Calculated properties

KAs4O6Br (P6/mmm) / RS-DDH / calculated largest spacing between adjacent energy levels near the Fermi level 5.319 eV / calculated energy gap between occupied and unoccupied states 5.319 eV
CdZn5O6 (Pm), Mn substituting for Zn (site 4 of 5), 1 in 10 / HSE (remark: doubtful) / calculated largest spacing between adjacent energy levels near the Fermi level 1.107 eV